{"formula": "In-Ga-Zn oxide (amorphous, 3:1:2 metal atomic ratio)", "case": "O atom (bonded to 2 In and 2 Zn; 3.89 Å from the defect) at interstitial H (charge -1; as H on metal; nearest metals Zn at 1.6 Å, Zn at 1.8 Å, Zn at 3.0 Å, Zn at 3.6 Å and Ga at 3.7 Å)", "xc": "HSE06 on r2SCAN geometries", "remark": "such values missed their lab check; a learned potential made the glass; usually not the lowest form at this charge; includes a lasting rearrangement of the glass; the sign means little, as η is near 1", "¹⁷O quadrupole coupling constant (C_Q) [MHz]": 1.82}
{"formula": "monoclinic HfO₂", "sg": "P2₁/c, monoclinic", "case": "mercury-on-hafnium substitution (HgHf), charge -3, spin 1/2, about C1 symmetry, nucleus: Hg with 6 O at 2.28 to 2.59 Å, part of the defect and with the most spin", "xc": "r2SCAN on HSE06 geometries", "remark": "this charge is never the stable one", "local spin population from Voronoi analysis [electrons]": 0.434}
{"formula": "IrSi", "sg": "Pnma, orthorhombic", "case": "sulfur trapped by the iridium vacancy, S with 4 Si and 1 Ir neighbors, incl. vacancy formation, μ_S from H₂S with H₂ released, μ_Ir from pure Ir", "xc": "r2SCAN+rVV10 on rescaled r2SCAN geometries", "remark": "not checked against measurements", "dissolution energy neglecting zero-point vibrations [eV]": 2.53, "heat of solution with the ZPE correction calculated in r2SCAN [eV]": 2.45}
{"formula": "bare Rh(111)", "case": "ordered monolayer of the phosphonic acid C6H7O3P (R-PO(OH)2 → RPO3H* + ½ H2, R = phenyl), 4.02 molecules per nm², 2 per cell", "xc": "rev-vdW-DF2", "remark": "this kind of calculation missed its lab check", "monolayer thickness (top atom of the uncoated surface to top atom of the molecules, excluding H) [Å]": 6.9}
{"formula": "low-density a-InGaZnO₄ model with ρ = 5.24 g·cm⁻³", "case": "O atom (neighbours Ga at 1.80 Å (which has 4 O), Zn at 1.92 Å (4 O), Zn at 1.92 Å (4 O)), pristine structure from quench run 8, 1 eV line broadening, absolute energy scale set by the measured peak of ZnO", "xc": "r2SCAN with half a core hole", "remark": "not checked against measurements; a learned potential made the glass", "O K-edge absorption intensity at the top of peak 1 of 3 (as a cross section) [Mb]": 1.01, "O K-edge absorption cross section at the 2nd of 3 peaks [Mb]": 0.98, "O K-edge NEXAFS cross section at the 3rd of 3 maxima [Mb]": 0.68}
{"formula": "RuAl", "sg": "Pm3̄m, cubic", "case": "lanthanum-on-aluminum substitution (LaAl)", "xc": "PBEsol on r2SCAN geometries", "remark": "not checked against measurements", "solution energy of La relative to bulk La and bulk Al [eV]": 2.61}
{"formula": "vacant O site near the boundary between Al₂O₃ and Al₀.₂₅Ga₀.₇₅N(0001)", "case": "Al₀.₂₅Ga₀.₇₅N(0001)/a-Al₂O₃, Ga face, interface 1, 3.1 Å into a-Al₂O₃, site coordinated by 3 Al", "xc": "DFT-HSE06", "remark": "one site in one model; shallow levels aren't counted; a lower structure may be missing", "q(E_F = E_VBM), Al₀.₂₅Ga₀.₇₅N [e]": 2, "stable charge q at the Al₀.₂₅Ga₀.₇₅N conduction-band edge Fermi level position [e]": 0.00}
{"formula": "AlH(CH₃)₂* → AlH(CH₃)* + CH₃* on Cl-precovered, Al-terminated Al₃Ti(110) (10.0 Cl/nm²)", "case": "1.4 nm² surface supercell", "xc": "harmonic transition-state theory on optB88-vdW//rev-vdW-DF2", "remark": "the same calculation in rev-vdW-DF2 missed its lab check on clean surfaces' barriers; the surface itself rearranges; the layer rearranges into a lower form than its reference; an adsorbed state may be short-lived; the layer has a lower arrangement that the search missed; may include a further rebuilding of the surface; only an estimate, as no saddle converged", "base-10 logarithm of the per-site reverse rate constant in s⁻¹ at 300 °C and unit coverages": 10.4}
{"formula": "an extra Ir atom in amorphous HfAl2O5", "case": "charge +3, mean over cells' lowest sites", "xc": "DFT-r2SCAN", "remark": "this method missed its lab check; a learned potential made the glass", "shortest interatomic distance from Ir [Å]": 1.98}
{"formula": "A-La₂O₃", "case": "complex of a nitrogen-on-oxygen substitution and an yttrium-on-lanthanum substitution (NO–YLa), charge 0, spin 1/2, on the O site with 6 La at a mean 2.73 Å, about Cs symmetry, nucleus: O with 4 La at 2.37 to 2.45 Å, 3.16 Å from the atom with the most spin", "xc": "DFT-HSE06", "¹⁷O isotropic hyperfine coupling constant [MHz]": -1.33, "anisotropic ¹⁷O hyperfine coupling constant b (A∥ = a + 2b) [MHz]": -1.60, "¹⁷O quadrupole coupling constant [MHz]": -0.53, "electric field gradient asymmetry parameter": 0.42, "local spin population from Voronoi analysis [electrons]": 0.010, "atomic p spin population ρ_p (PAW sphere) [electrons]": 0.006}
{"formula": "α-cristobalite SiO₂(101) with a single-silanol density of 4.9 nm⁻²", "case": "band of the Si-O stretch of OH bonded to Hf and Si (one mode per cell) at the reacting site after the step O-H* + Hf(NEt2)4 → O-Hf(NEt2)3* + HNEt2, 1.6 nm² supercell", "xc": "DFT-PBEsol", "remark": "the product may have lower forms", "average interatomic distance in the bonds that stretch [Å]": 1.657}
{"formula": "the aqueous cleavage of the Si-N bond of Si(NHSiH3)(NH2)2-NHSiH3 (a cluster model of silicon nitride) by H2F3⁻", "case": "3 further explicit waters, etchant at 1 mol/L, associative path", "xc": "r2SCAN-D4/SMD//B3LYP-D4", "remark": "this method missed its lab check", "relative Gibbs energy of intermediate 3 (adduct, 25 °C, separated reactants = 0) [kJ mol⁻¹]": -74.9, "relative Gibbs energy of intermediate 4 (adduct, 25 °C, separated reactants taken as zero) [kJ mol⁻¹]": -49.5, "Gibbs energy of the hydrogen-transfer transition state TS5 referenced to infinitely separated reactants at 25 °C [kJ mol⁻¹]": -44.7, "Gibbs free energy of the fifth intermediate (adduct) relative to the separated reactants at 25 °C [kJ mol⁻¹]": -46.0, "G(TS6, Si-N breaking) − G(separated reactants) at 25 °C [kJ mol⁻¹]": -37.5, "Gibbs free energy of the product complex relative to the separated reactants at 25 °C [kJ mol⁻¹]": -86.3}
{"formula": "4H-SiC", "sg": "P6₃mc, hexagonal", "case": "lanthanum-on-silicon substitution (LaSi), 4H, site Si_k, charge 0, 2S = 1", "xc": "r2SCAN + T-matrix", "remark": "not checked against measurements; leaves out scattering by the defect's spin or reorientation", "first (lowest) phonon-scattering resonance frequency, from phase shifts, whether sharp or broad [THz]": 2.4}
{"formula": "the reaction Ti(N(CH3)2)3(Cp)* → Ti(cyclo[CCHCHCHCH])(N(CH3)2)3* + H* on Si-terminated C54-TiSi2(111) precovered with 7.7 CH3 per nm²", "case": "1.82 nm² cell", "xc": "r2SCAN+rVV10//rev-vdW-DF2", "remark": "the same calculation in rev-vdW-DF2 missed its lab check on clean surfaces' barriers; the surface itself rearranges; an adsorbed state may be short-lived; the barrier may be too high, as the path starts above the reactants' lowest state; the layer rearranges into a higher form than its reference, and a lower one may exist", "reaction barrier measured from the adsorbed reactant [eV]": 2.81}
{"formula": "the reaction HCOOH* → HCOO* + H* on Ir(111) precovered with 1.2 (EtCp) per nm²", "case": "1.61 nm² cell", "xc": "harmonic transition-state theory on r2SCAN+rVV10//rev-vdW-DF2", "remark": "the same calculation in rev-vdW-DF2 missed its lab check on clean surfaces' barriers", "decadic logarithm of the forward rate coefficient in s⁻¹ at 200 °C": 12.1, "decadic logarithm of the forward rate coefficient in s⁻¹ at 300 °C": 12.2, "decadic logarithm of the forward rate coefficient in s⁻¹ at 400 °C": 12.3, "base-10 logarithm of the per-site reverse rate constant in s⁻¹ at 300 °C and unit coverages": 5.2}
{"formula": "amorphous In2O3", "case": "In atom (neighbours O at 2.16, 2.20, 2.20, 2.20 and 2.21 Å; H at 1.90 Å; nearest metal In at 3.10 Å; 1.9 Å from the defect) at an O vacancy holding one H (charge +1; as H on metal; the missing O was bonded to 4 In; nearest metals In at 2.0 Å, In at 2.1 Å, In at 2.2 Å, In at 2.9 Å and In at 3.5 Å)", "xc": "DFT-r2SCAN", "remark": "not checked against measurements; a learned potential made the glass; without the cell's charged background, about 0.2 eV higher per unit of positive charge; with the core hole its sign may differ", "In 1s binding energy shift without final-state effects, relative to the In average in the defect-free film [eV]": 0.32, "In 1s binding energy shift without final-state effects, relative to the same atom in the absence of the defect [eV]": 0.04}
{"formula": "the reaction SiH2I2* → SiHI2* + H* on Ru/Si-terminated CsCl-type RuSi(110) precovered with 14.4 Si per nm²", "case": "0.97 nm² cell", "xc": "optB88-vdW//rev-vdW-DF2", "remark": "the same calculation in rev-vdW-DF2 missed its lab check on clean surfaces' barriers; the surface itself rearranges", "reaction barrier measured from the adsorbed reactant [eV]": 0.55, "reverse barrier height, E_b,rev, from products at infinite separation on the surface [eV]": 1.28, "E_TS relative to the gas-phase reactant [eV]": -0.11}
{"formula": "monoclinic Ga₂O₃", "case": "complex of a calcium-on-gallium substitution and a nitrogen-on-oxygen substitution (CaGa–NO), charge +3, spin 1/2, on the O site with 3 Ga at a mean 1.91 Å and the Ga site with 6 O at a mean 2.00 Å, about C1 symmetry, nucleus: Ga with 5 O at 1.84 to 2.15 Å, 2.72 Å from the atom with the most spin", "xc": "DFT-HSE06", "C_Q(⁶⁹Ga) [MHz]": 36.9, "electric field gradient asymmetry parameter": 0.07, "local spin population from Voronoi analysis [electrons]": 0.005, "PAW-sphere s spin population of the atom [electrons]": 0.001, "integrated d spin density inside the atomic PAW sphere [electrons]": 0.003}
{"formula": "amorphous In-Ga-Zn oxide (In:Ga:Zn = 2:1:2)", "case": "O atom (neighbours Ga at 1.89 Å (which has 5 O), Zn at 1.90 Å (4 O), Zn at 1.91 Å (5 O); 3.95 Å from the defect) at an O vacancy (charge 0; the missing O was bonded to 1 In and 3 Zn; nearest metals Zn at 1.5 Å, In at 1.9 Å, Zn at 2.3 Å, Zn at 2.5 Å and Zn at 3.7 Å)", "xc": "HSE06 on r2SCAN geometries", "remark": "such values missed their lab check; a learned potential made the glass", "¹⁷O quadrupole coupling constant (C_Q) [MHz]": 4.08, "quadrupolar asymmetry parameter η_Q": 0.34}
{"formula": "Sc adatom defect in free-standing monolayer MoSe₂ (2H phase)", "xc": "DFT-HSE06", "remark": "the same atoms are lower as another defect; such values missed their lab check", "(+/0) level relative to the valence band maximum [eV]": 1.30, "(+/0) level's depth below the conduction band minimum [eV]": 0.67, "vacuum-aligned ε(+1/0) [eV]": -4.42}
{"formula": "subsurface interstitial Cl under the Al-terminated γ-TiAl(110) surface", "case": "indices of the four-atom cell, 1.5 Cl atoms/nm², most stable site 2.15 to 5 Å deep", "xc": "rev-vdW-DF2", "remark": "metastable, as a structure with a displaced host atom lies lower", "lowest of the three vibrational frequencies of Cl (host atoms fixed) [1/cm]": 333, "second lowest of the three Cl normal-mode frequencies in a rigid host [1/cm]": 338, "frequency ν of the stiffest of the three localized Cl modes with the host held fixed [1/cm]": 372}
{"formula": "indium zinc oxide (amorphous, 2 In per 1 Zn)", "case": "O vacancy holding one H (charge 0; as H on metal; the missing O was bonded to 2 In and 1 Zn; nearest metals In at 2.1 Å, In at 2.2 Å, Zn at 2.8 Å, In at 3.5 Å and Zn at 3.7 Å)", "xc": "DFT-HSE06", "remark": "not checked against measurements; a learned potential made the glass; it may ionize in a larger cell", "energy with respect to the mean of the two adjacent charge states (positive means this state is never stable) [eV]": 0.61}
{"formula": "In-Ga-Zn oxide (amorphous, 5:1:6 metal atomic ratio)", "case": "Zn atom (bonded to 4 O; 2.75 Å from the defect) at interstitial H (charge +1; as a hydroxyl; nearest metals Zn at 2.4 Å, Ga at 2.6 Å, Zn at 2.6 Å, Zn at 2.7 Å and In at 2.8 Å)", "xc": "DFT-r2SCAN", "remark": "not checked against measurements; a learned potential made the glass; without the cell's charged background, about 0.2 eV higher per unit of positive charge; with the core hole its sign may differ", "Zn 1s binding energy shift without final-state effects, relative to the Zn average in the defect-free film [eV]": 0.16, "Zn 1s binding energy shift without final-state effects, relative to the same atom in the absence of the defect [eV]": 0.10}
{"formula": "HfF₄(100) facet", "case": "ligand transfer F* + CH3COOH → CH3COO* + HF, which hands CH3COO to a top Hf atom (originally bonded to 6 F), surface unit cell of 1.52 nm²", "xc": "rev-vdW-DF2//r2SCAN+rVV10", "remark": "r2SCAN+rVV10 missed its lab check on barriers", "E_a from the adsorbed state [eV]": 1.13, "energy of the TS referenced to the separated reactants [eV]": -0.48, "reverse reaction barrier with the products still adsorbed [eV]": 0.23}